DFT results

Pd on Zn's site in wurtzite ZnO (P63mc) (charge +2, spin 1, about C3v symmetry, nucleus: Pd with 5 O at 1.99 to 2.01 Å, part of the defect and with the most spin) was studied in PBEsol on HSE06 geometries (remark: transition-metal guests' couplings missed their lab check; the orbital term is left out, and may be large), where its dipolar ¹⁰⁵Pd hyperfine coupling constant T (A∥ = A$_{iso}$ + 2T) equals 26.3 MHz.